Simulation summary

According to DFT-HSE06, Ca6Li2NaN3Se3 (space group C2/m, #12) (remark: doubtful: it includes the strain energy of another functional's geometry) has an energy relative to the composition-weighted average of LiCa2NSe and NaCa2NSe in their P4/mmm forms of -1.156 meV atom⁻¹.